Computed values

formula; symmetry; method; result
LiInW2O8; C2/c; DFT (r2SCAN); C46 -14.1 GPa
Hf₂ON₂; P2₁/m, monoclinic; DFT (r2SCAN); V/N 12.4 Å³ per atom
CaSc₃Pd₄; R-3m, rhombohedral; DFT (r2SCAN); "electric field gradient Vzz at Ca -0.39 ×10²¹ V/m²; electric field gradient asymmetry η at the calcium nucleus 0.00; abs(CQ) for Ca 0.381 MHz; max. NQR freq. (Ca) 0.082 MHz"
Ba₂ZnSb; Amm2, orthorhombic; r2SCAN+rVV10; formation energy per atom -0.79 eV/atom
Tb₄Ni₁₃C₄; Cmmm, orthorhombic; DFT (r2SCAN); "color coordinate L* 77; CIE a* 2; b* value 3; CIE 1976 a,b chroma 3"
PdPtS₂; Pmmm, orthorhombic; DFT (r2SCAN); "n(Pd 4d) per atom summed over filled states 8.9; occupied Pd 4d band centre relative to the VBM -2.75 eV; n(Pt 5d) per atom summed over filled states 8.6; occupied Pt 5d band centre relative to the VBM -2.82 eV; n(S 3p) per atom summed over filled states 4.4; occupied S 3p band centre relative to the VBM -4.31 eV"
Nb6InGa; R-3; DFT (r2SCAN); "nearest-neighbour Nb–Nb distance 2.55 Å; nearest-neighbour bond length d(Nb–Ga) 2.86 Å; nearest-neighbour bond length d(Nb–In) 2.93 Å"
Y2Cu2SnGe; P3m1; DFT (r2SCAN); compression modulus 90 GPa
Mg₃CuSn; Pmma, orthorhombic; DFT (r2SCAN); "C44 5.3 GPa; C55 24.0 GPa; C66 12.3 GPa"
gadolinium iodate (Gd(IO₃)₃); P2₁/c, monoclinic; DFT (r2SCAN); "B/G 1.73; longitudinal acoustic velocity 3.31 km/s; vt 1.89 km/s; mean sound velocity vm 2.10 km/s; TD 250 K; minimum lattice thermal conductivity κ_min 0.63 W/(m·K)"
Rb₂K₃S₃; I4/m, tetragonal; hybrid DFT (HSE06); computed Eg 2.69 eV
Ba2Cu2AlF12; P-1; DFT (r2SCAN); compression modulus 66 GPa
Sr₂PtInO₆; P2₁/c, monoclinic; DFT (r2SCAN); "ρλ along the worst axis 64.5 ×10⁻¹⁶ Ω m²; degree of spin polarization of the current -91 %"
Ni₂IrSn₄; R-3m, rhombohedral; DFT (r2SCAN); "n(Ir 5d) per atom summed over filled states 8.2; mean energy of the filled iridium 5d states measured from the Fermi level -2.61 eV; n(Ni 3d) per atom summed over filled states 8.9; mean energy of the filled nickel 3d states measured from the Fermi level -2.00 eV; n(Sn 5s) per atom summed over filled states 1.5; mean energy of the filled tin 5s states measured from the Fermi level -7.57 eV"
Nb₂Co₂GaSb; I-42d, tetragonal; r2SCAN shifted to the HSE06 gap; "ordinary refractive index at 589 nm 6.47; index of refraction for c-polarized light (589 nm) 6.39"
NaCa₂MnCl₈; P2/m, monoclinic; r2SCAN+U+rVV10; V/N 25.3 Å³ per atom